Simulation summary

Task: estimate the r2SCAN+rVV10 result for Al₄AsP₃ [Amm2].
Answer: G 49 GPa and modulus of elasticity in tension 125 GPa

Task: estimate the r2SCAN result for SrTiPd₂Sb₂ [I-42d].
Answer: G 37 GPa and modulus of elasticity in tension 98 GPa